Calculated properties

Crystal & Space group & Case & Functional & Result \\
\hline
monoclinic TaPt3Se8 & C2/m & uniaxial strain ε = +0.8% along [001] & r2SCAN+D3(BJ) & density of states within about 0.4 eV of the Fermi energy 0.267 states/eV per atom; energy relative to the unstrained structure 0.485 meV atom⁻¹; uniaxial stress (tension positive) 0.814 GPa \\
orthorhombic TiNbMoCu & Pmmm & +1.5% (001) biaxial strain, out-of-plane dimension fixed & BLYP & density of states within about 0.4 eV of the Fermi energy 0.907 states/eV per atom \\
Ni3PdPt4Bi8 & P-3m1 & - & SOGGA & density of states within about 0.4 eV of the Fermi energy 0.552 states/eV per atom \\
mu-Nb7Co6 & - & - & GAM & density of states within about 0.4 eV of the Fermi energy 1.213 states/eV per atom \\